ordered Hf0.5Zr0.5O2 (No. 7), Y_{Zr}–N_{O} center, polar orthorhombic phase, Hf and Zr in alternate (001) planes, charge +3, spin 1/2, on the O site with 1 Hf and 2 Zr at a mean 2.11 Å, about C1 symmetry, nucleus: Zr with 7 O at 2.07 to 2.36 Å, 3.2 Å from the atom with the most spin by HSE (remark: the isotropic part is numerically unsure by about 3 MHz; the isotropic part lacks core polarization) -> ⁹¹Zr principal hyperfine coupling constant of smallest magnitude -12.1 MHz, ⁹¹Zr hyperfine interaction tensor eigenvalue of second-largest magnitude -12.3 MHz, ⁹¹Zr principal hyperfine coupling constant of largest magnitude -21.0 MHz
ordered inverse spinel dizinc stannate (No. 91), Re_{Zn}, on the 4a site with 6 O neighbours at a mean 2.13 Å, with the pure elements as reservoirs by r²SCAN with HSE06 band edges (remark: not checked against measurements) -> defect formation enthalpy with the Fermi energy at midgap 0.05 eV, most stable charge state with the Fermi level at midgap 2 e
ZnO (P63mc) with Bi on 2.78% of the Zn sites (1.2×10²¹ cm⁻³), periodic array of neutral dopants, at the undoped r2SCAN lattice, no spin-orbit coupling by r²SCAN (remark: not checked against measurements) -> penetration of the Fermi level into the conduction band 0.907 eV
BN (F-43m), Ni on B's site, charge -1, spin 1, about Cs symmetry, nucleus: B with 4 N at 1.51 to 1.59 Å, 2.59 Å from the atom with the most spin, mean of 2 alike by r²SCAN on HSE06 geometries -> ¹¹B nuclear quadrupole coupling eQV_zz/h -0.58 MHz, spin density integrated over the atom's Voronoi cell 0.003 electrons